DFT results

an N dangling bond (backed by three Ga) with added F near the interface of Al2O3 on GaN(0001), 1.3 Å into the GaN from interface 2, the N face, (000-1), of GaN against Al2O3 / HSE (remark: one site in one model; the passivant doesn't stay bonded at the defect; the defect moves or rebonds away from this site) / net spin moment (charge state -2) 0.00 μB / length of the F atom's shortest bond, to Al (charge state -2) 1.864 Å / intrinsic atomic orbital (IAO) charge of the F atom (charge state -2) -0.51 e
Ru(0001) slab with an ordered (2×2) overlayer of O adatoms in threefold hcp positions (¼ monolayer), surface Ru atom (bonded to O and 9 Ru, and to Ru of the adsorbate; 1.1 Å below the adsorbate-free surface's top heavy atom; one of 3 alike) beside the adsorbed product of the step Ru(EtCp)2 → Ru(EtCp)* + EtCp*, surface coverage 0.99 nm⁻² / PBEsol ΔSCF on r2SCAN+rVV10 geometries (remark: its lab check passed, but had no case like this; the product may have lower forms) / core-level Ru 3d5/2 binding energy (from the Fermi level, calibrated to one measured line) 280.15 eV / core-level Ru 3d5/2 binding-energy shift (relative to the substrate's own line) 0.16 eV